Calculated properties

Within r²SCAN+rVV10, Mg10Sb2Te7 (C2) is found to have a formation energy of -0.85 eV per atom.